DFT results

* H interstitial in amorphous SnO2, sample #2, 156 atoms: HSE06 (relaxed in HSE06) (remark: a learned potential made the glass; not checked against measurements; the RPA puts such levels lower in energy) conduction band minimum minus the (+1/-1) transition level from the lowest formation energy over sites in each charge state (only the hydride included for -1) -1.28 eV, E_C − ε(+1/-1) with each charge state at its lowest-energy site -0.57 eV
* interstitial O in amorphous In-Zn oxide (In:Zn = 1:3), at a site where it rests at charge 0 as a peroxide ion, with O bonded to Zn at 1.98 Å, Zn at 2.00 Å, and O bonded to Zn at 1.99 Å, In at 2.14 Å: HSE06 (relaxed in HSE06) (remark: a learned potential made the glass; not checked against measurements, and a related check on crystals missed; one site in one model; includes a lasting rearrangement of the glass) acceptor level (0/−) below E_c 0.05 eV, double acceptor level (−/2−) below E_c 1.07 eV, transition level (0/2−) above E_v 1.62 eV, acceptor ionization energy (0/−) 2.14 eV, double acceptor level (−/2−) above E_v 1.11 eV
* oxygen interstitial defect in amorphous In-Ga-Zn oxide of metal composition In:Ga:Zn = 2:1:3, at a site where it rests at charge 0 as a peroxide ion, with O bonded to Zn at 2.01 Å, Ga at 2.13 Å, Zn at 2.39 Å, and O bonded to Zn at 1.98 Å, Zn at 2.09 Å, In at 2.50 Å: r²SCAN (remark: a learned potential made the glass; not checked against measurements, and a related check on crystals missed; the RPA puts such levels lower in energy; one site in one model; includes a lasting rearrangement of the glass) transition level (0/2−) below E_c 0.26 eV
* single O2 molecule in an interstitial position in amorphous 1:1 Ga-Zn oxide, adjacent to a void, where the 0 charge state is a spin-triplet O2 molecule with one O coordinated to Zn at 2.33 Å and the other to no cation: HSE06 (relaxed in HSE06) (remark: a learned potential made the glass; not checked against measurements, and a related check on crystals missed; one site in one model; includes a lasting rearrangement of the glass) transition level (0/2−) below E_c 1.11 eV, double acceptor level (−/2−) below E_c 0.83 eV
* N_O defect in a-In-Ga-O (In/Ga = 1/5), O site, originally CN = 3 with r(O–Ga) = 1.86, 1.89 Å and r(O–In) = 2.08 Å: HISS (remark: a learned potential made the glass; not checked against measurements, and a related check on crystals missed; a single hole may be bound too weakly; one site in one model; includes a lasting rearrangement of the glass) donor ionization energy (+/0) 3.13 eV, donor level (+/0) above E_v 1.13 eV
* hydrogen interstitial defect in amorphous Al-Sn-Zn oxide of metal composition Al:Sn:Zn = 1:2:4, mean of the values at the individual sites: HSE06 (relaxed in HSE06) (remark: a learned potential made the glass; not checked against measurements; the RPA puts such levels lower in energy; some of its traps are shallow in r2SCAN, and may ionise in a larger cell) transition level (+/−) below E_c -0.20 eV
* O_i defect in amorphous Ga-Zn oxide, cation ratio Ga:Zn = 1:2, at a site where it rests at charge 0 as a peroxide ion, with O bonded to Ga at 1.97 Å, Zn at 2.29 Å, and O bonded to Zn at 2.05 Å, Ga at 2.11 Å, Zn at 2.21 Å: HISS (remark: a learned potential made the glass; not checked against measurements, and a related check on crystals missed; a single hole may be bound too weakly; one site in one model) acceptor level (0/−) below E_c 0.95 eV, double acceptor level (−/2−) below E_c 2.24 eV, acceptor ionization energy (0/−) 2.75 eV, double acceptor level (−/2−) above E_v 1.46 eV
* an O vacancy in amorphous In-Ga oxide (In:Ga = 3:1), mean over sites: DD-PBE0 (remark: a learned potential made the glass; not checked against measurements; leaves out sites that trap nothing, so probably too deep for the whole film; some of its traps are shallow in r2SCAN, and may ionise in a larger cell) transition level (2+/0) below E_c -0.14 eV
* substitutional N at the O site in a-InGaZnO with In:Ga:Zn = 2:3:1, O site originally coordinated by Ga (1.98 Å) and three In (2.14, 2.20 and 2.28 Å): HISS (remark: a learned potential made the glass; not checked against measurements, and a related check on crystals missed; a single hole may be bound too weakly; one site in one model) donor ionization energy (+/0) -0.07 eV, donor level (+/0) above E_v 3.48 eV
* ScAl7N8 (space group Cm, No. 8), carbon-on-aluminum substitution, atomically ordered alloy, substitution at the 2a Wyckoff site, 4 neighbouring N atoms, average site–N distance 1.91 Å: HSE06 (remark: a charge may not be stable; the host's gap may be too narrow; this method missed its lab check) triple acceptor level (2−/3−) below E_c 0.16 eV
* interstitial H in amorphous In-Ga-Sn oxide (In:Ga:Sn = 4:1:1), 155-atom sample no. 3: HISS (remark: a learned potential made the glass; not checked against measurements) conduction band minimum minus the (+1/-1) transition level from the lowest formation energy over sites in each charge state (only the hydride included for -1) -1.04 eV, E_C − ε(+1/-1) with each charge state at its lowest-energy site -0.40 eV
* O_i defect in amorphous Ga-Zn oxide, cation ratio Ga:Zn = 2:1, site stable as a peroxide ion at charge 0, where one O sits 1.96 Å from Ga and 2.02 Å from Zn and the other 1.98 Å from Zn and 1.98 Å from Ga: HISS (remark: a learned potential made the glass; not checked against measurements, and a related check on crystals missed; a single hole may be bound too weakly; one site in one model; includes a lasting rearrangement of the glass) acceptor level (0/−) below E_c 1.33 eV, double acceptor level (−/2−) below E_c 2.72 eV, acceptor ionization energy (0/−) 2.75 eV, double acceptor level (−/2−) above E_v 1.37 eV
* hydrogen interstitial defect in amorphous In-Sn-Zn oxide of metal composition In:Sn:Zn = 4:1:1, sample #6, 150 atoms: r²SCAN (remark: a learned potential made the glass; not checked against measurements; the RPA puts such levels lower in energy; the trap may ionise in a larger cell) E_C − ε(+1/-1) with each charge state at its lowest-energy site -1.12 eV
* H_i defect in amorphous Ga-Sn oxide, cation ratio Ga:Sn = 1:1, mean of the values at the individual sites: r²SCAN (remark: a learned potential made the glass; not checked against measurements; the RPA puts such levels lower in energy) +1/-1 charge-state transition level measured downward from the CBM (non-hydride configurations excluded at -1) -1.20 eV
* zinc telluride (space group F-43m, No. 216), carbon interstitial: r²SCAN+rVV10 with HSE06 band edges (remark: a lower state may be missing; spin-orbit coupling matters here, and is left out) double acceptor level (−/2−) below E_c 0.46 eV
* oxygen interstitial defect in amorphous In-Ga-Zn oxide of metal composition In:Ga:Zn = 2:1:1, at a site where it rests at charge 0 as a peroxide ion, with O bonded to In at 2.18 Å, Ga at 2.19 Å, In at 2.24 Å, and O bonded to In at 2.11 Å: HSE06 (remark: a learned potential made the glass; not checked against measurements, and a related check on crystals missed; a single hole may be bound too weakly; one site in one model; a lower form of another sort isn't counted) acceptor level (0/−) below E_c 0.09 eV, double acceptor level (−/2−) below E_c 1.48 eV, acceptor ionization energy (0/−) 2.21 eV, double acceptor level (−/2−) above E_v 0.82 eV